Calculated properties

CrV₃(PO₄)₆ [R3] by r2SCAN+U shifted to the HSE06 gap -> n(0) 2.20, high-frequency dielectric constant 4.82, real part of the complex refractive index at 589 nm 2.63, Δn (long-wavelength limit) 0.052, birefringence at a wavelength of 589 nm 0.160, photon energy at which the direct absorption coefficient reaches 1 μm⁻¹ 1.94 eV
Ba₃NpS₆ [R3̄c] by r2SCAN+rVV10 shifted to the HSE06 gap -> computed blueshift of the absorption onset from the bandgap 0.04 eV, photon energy at which the direct absorption coefficient reaches 10 μm⁻¹ 1.89 eV, α_dir(589 nm) 19 per μm, maximum theoretical PV efficiency for a 0.5-micrometer-thick absorber (direct absorption only) 29.7 %
Tl₂SnVBr₆ [P2₁/c] by r2SCAN+U+rVV10 -> computed smallest direct band-gap energy Eg,dir 2.41 eV, computed band gap with SOC 2.19 eV
VMo2O6 [P42/mnm] by HSE06 -> computed band gap in one spin channel 4.04 eV